Simulation summary

- alpha-Al2O3 (R-3c), P on Al's site, charge -3, spin 1/2, about C1 symmetry, nucleus: Al with 6 O at 1.83 to 1.98 Å, 4.49 Å from the atom with the most spin: r2SCAN on HSE06 geometries (remark: this charge is never the stable one) ²⁷Al nuclear quadrupole coupling constant (NQCC) -2.71 MHz, integrated spin magnetization in the atom's Voronoi volume 0.006 electrons
- wurtzite AlN (P6<sub>3</sub>mc), chlorine-for-nitrogen substitution (Cl<sub>N</sub>), charge +1, spin 1/2, about Cs symmetry, nucleus: Al with 3 N at 1.85 to 1.87 Å, 1 Cl at 2.46 Å and 2 Al at 2.59 to 2.60 Å, with the most spin: PBEsol on HSE06 geometries ²⁷Al nuclear quadrupole coupling constant (NQCC) 12.7 MHz, integrated spin magnetization in the atom's Voronoi volume 0.259 electrons